Simulation summary

## SiBr₄ adsorbed on the Si-terminated C54 TiSi₂(111) surface
RPBE//rev-vdW-DF2 results
remark: the same calculation in rev-vdW-DF2 missed its lab check
E_ads (negative if bound): 0.26 eV
energy of formation from HBr(g), SiH₄(g) and H₂(g): -2.38 eV

## HfBr₄(ads) on HfSi(210) (Si-term., b < c < a)
RPBE//rev-vdW-DF2 results
remark: the same calculation in rev-vdW-DF2 missed its lab check
E_ads (negative if bound): -1.13 eV
energy of formation from Hf(s), HBr(g) and H₂(g): -6.63 eV

## Si(nPr)(OMe)3 adsorbed on Si0.5Ge0.5(100)-(2×1), with one H on each dimer atom, coverage 0.41 per nm², intact
HSE06-D3//r2SCAN+rVV10 results
remark: not checked against measurements; one random arrangement of the alloy
adsorption energy E_ads (negative = exothermic): -0.61 eV

## TiCl₄(ads) on clean Ni(100), coverage 1.04 per nm², intact
vdW-DF2 results
remark: the same calculation in r2SCAN+rVV10 missed its lab check
adsorption energy E_ads (negative = exothermic): -1.60 eV

## In(acac)3 adsorbed on bare bixbyite In2O3(111), coverage 0.56 per nm², intact
r2SCAN+rVV10 results
remark: not checked against measurements; partly dissociated, with a bond stretched by over 18%
adsorption energy E_ads (negative = exothermic): -3.31 eV

## SiCl₄ on hydroxyl-covered monoclinic HfO₂ (-111) with μ1-OH, bridging OH and H₂O densities of 2.3, 2.3 and 2.3 nm⁻², respectively, coverage 0.76 per nm², intact
HSE06-D3//r2SCAN+rVV10 results
remark: not checked against measurements; at best metastable, as a reacted form is lower in r2SCAN+rVV10; a bond of the surface opens
adsorption energy E_ads (negative = exothermic): -1.62 eV

## MeOH adsorbed on bare Ge(100), with buckled dimers (p(2×2)), coverage 0.78 per nm², intact
RPA+rSE@PBEsol//r2SCAN+rVV10 results
remark: this method missed its lab check
adsorption energy E_ads (negative = exothermic): -0.85 eV

## Si-terminated NiSi₂(111) slab with adsorbed cyclo[CH(CH₂CH₃)CH₂CH₂CH₂CH₂]
RPBE//rev-vdW-DF2 results
remark: the same calculation in rev-vdW-DF2 missed its lab check
E_ads (negative if bound): 0.28 eV
ΔEf [CH₄(g)/H₂(g) reference]: 5.94 eV

## Hf(NMe2)4 adsorbed on bare NiSi(010), in the setting Pnma, whose b is the shortest axis, coverage 0.44 per nm², intact
rev-vdW-DF2 results
remark: not checked against measurements; partly dissociated, with a bond stretched by over 18%; the thin slab distorts; the surface is metastable, as it has a lower form
adsorption energy E_ads (negative = exothermic): -3.18 eV

## Si2H6 adsorbed on Ir(111) precovered with 1.9 acac per nm², 1.61 nm² cell, acac: acetylacetonate
r2SCAN+rVV10//rev-vdW-DF2 results
remark: the same calculation in rev-vdW-DF2 missed its lab check on clean surfaces; an adsorbed state may be short-lived; only a state on top of the layer, and a chemisorbed one may have been missed; it may split as it lands
E_ads (negative if bound): -0.28 eV

## HCOOH on the 0.25 ML hcp-O (2×2) precovered Ru(0001) surface, coverage 0.99 per nm², intact
rev-vdW-DF2 results
remark: not checked against measurements
adsorption energy E_ads (negative = exothermic): -1.09 eV

## Ga(iPr)3 adsorbed on α-cristobalite SiO2(101) with 4.9 single silanols per nm², coverage 0.61 per nm², intact
RPBE-D3//r2SCAN+rVV10 results
remark: the same calculation in r2SCAN+rVV10 missed its lab check
adsorption energy E_ads (negative = exothermic): -0.83 eV

## TiCl₄ on 4H-SiC(0001) terminated by one OH group per surface Si atom, coverage 1.02 per nm², intact
RPA+rSE@PBEsol//r2SCAN+rVV10 results
remark: not checked against measurements; an idealized termination
adsorption energy E_ads (negative = exothermic): -0.37 eV

## SF6 adsorbed on bare rutile TiO2(110), coverage 0.87 per nm², intact
ωB97M-V//r2SCAN+rVV10 results
remark: not checked against measurements; depends on the slab's thickness
adsorption energy E_ads (negative = exothermic): -0.48 eV

## WO₂Cl₂(ads) on clean Cu(111), coverage 1.14 per nm², intact
rev-vdW-DF2 results
remark: the same calculation in r2SCAN+rVV10 missed its lab check; at best metastable, as a reacted form is lower in r2SCAN+rVV10
adsorption energy E_ads (negative = exothermic): -0.52 eV

## Ti(CH3CH(CH3)O)4 adsorbed on N/Ti-terminated TiN(100)
r2SCAN+rVV10//rev-vdW-DF2 results
remark: the same calculation in rev-vdW-DF2 missed its lab check
E_ads (negative if bound): -4.61 eV
formation energy taking Ti(s), CH₄(g), H₂O(g) and H₂(g) as the reference states: 0.47 eV